First-principles data

Within BEEF-vdW on rev-vdW-DF2 geometries, an ordered monolayer of the phosphonic acid C12H11O3P (R-PO(OH)2 → RPO3H* + H*, R = biphenyl-4-yl, H* on a surface anion) on unmodified HfO2(-111) in the monoclinic phase (remark: this kind of calculation missed its lab check; at one density or more, a proton has passed between the heads, so the equation gives their average form) is found to have a packing density with the lower energy per molecule (2.29 vs. 4.58) of 2.29 molecules/nm².